DFT results

When a tetragonal CuGaTe2(103)/tetragonal AgGaSe2(103) junction is calculated with HSE (remark: not checked against measurements), the valence offset (film less substrate) is 0.84 eV and the conduction offset (film less substrate) is 0.65 eV.
When the GaN/a-Ta0.6Dy0.4O2.1 interface is calculated with r²SCAN (remark: a learned potential made the glass), the insulator density is 7.640 g/cm³ and the insulator's optical permittivity is 3.788.
We ran r2SCAN+rVV10 on a cubic Ge(110)/orthorhombic Sb2S3(100) stack and found that its work of separation is 0.72 J/m², its shortest distance across is 2.27 Å and its interface dipole is 0.42 eV.
When the GaN/a-Si0.6Al0.4O1.8 interface is calculated with r2SCAN with hybrid band edges (remark: a learned potential made the glass), the hole barrier is 1.537 eV.
We ran r2SCAN+rVV10 with dielectric-dependent hybrid r2SCAN band edges on a tetragonal AgInS2(110)/tetragonal AlInAs2(112) [zincblende (110)] junction, lattice match 2 (remark: not checked against measurements) and found that its valence offset (film less substrate) is -0.87 eV and its conduction offset (film less substrate) is -0.71 eV.
We ran r²SCAN on Si(001) covered by TiSi2, with segregated As and found that its interface energy is 1.48 J/m².
When ZnO(000-1) covered by ErAu is calculated with r²SCAN, the interface energy is -4.20 J/m².
When a monoclinic Cu6Sn5(100)/tetragonal AlInAs2(100) [zincblende (110)] stack is calculated with r2SCAN+rVV10, the shortest distance across is 2.36 Å and the interface dipole is -0.07 eV.
When a tetragonal LaOF(001)/3C-Ag(100) stack is calculated with r2SCAN+rVV10 (remark: an idealized interface; this method failed its lab check), the inverse interface capacitance with frozen ions is 2.0 m²/F and the added equivalent oxide thickness with frozen ions is 0.7 Å.
We ran r2SCAN+rVV10 on P21/c ZrO2(110) on P63/mmc Ti(10-10), which rearranged (remark: an idealized interface; this method failed its lab check) and found that its inverse interface capacitance with relaxed ions is -0.7 m²/F and its added equivalent oxide thickness with relaxed ions is -0.2 Å.
When Co(0001) on top of anti-CdI2-structured Ta2C(0001) is calculated with r2SCAN+rVV10 (remark: this method failed its lab check), the work of separation is 5.36 J/m², the work of adhesion (at most twice the metal's surface energy) is 5.10 J/m² and the contact angle is 0 degrees.
When Pnma Sb2S3(100) on R-3m NaYS2(10-14) is calculated with r2SCAN+rVV10, the work of separation is 0.29 J/m², the shortest distance across is 2.91 Å and the interface dipole is -0.06 eV.
We ran r2SCAN+rVV10 with HSE06 band edges on an orthorhombic YCrO3(001)/cubic SrTiO3(110) junction and found that its valence offset (film less substrate) is 0.96 eV and its conduction offset (film less substrate) is 2.05 eV.
When Ga2AsSb(001) covered by HfNi2Ga is calculated with r²SCAN, the interface energy is 0.61 J/m².
When a hexagonal CdS(10-10)/tetragonal Ca4As2O(101) stack is calculated with r2SCAN+rVV10, the work of separation is 1.02 J/m², the shortest distance across is 2.60 Å and the interface dipole is 2.36 eV.
When an orthorhombic MgB7(001)/rhombohedral SnSb2Te4(0001) stack is calculated with r2SCAN+rVV10, the work of separation is 1.76 J/m², the shortest distance across is 2.24 Å and the interface dipole is -0.40 eV.